[DFT (r2SCAN)] BiPd6Zr in P4/mmm, neutral bismuth-on-zirconium antisite defect, 32-site supercell: density of states N(E) averaged over approximately E_F ± 0.4 eV = 0.434 states/eV per atom
[DFT-PBEsol] Nb2ZrC3 in Immm, neutral zirconium vacancy, 30-site supercell: density of states N(E) averaged over approximately E_F ± 0.4 eV = 0.286 states/eV per atom